First-principles data

Al7BN8 [Cm], vanadium-on-B substitution, an ordered alloy by DD-RSH-CAM → nearest-neighbour V–N distance, charge state -1 2.12 Å, displacement of V from the lattice site in charge state -1 0.22 Å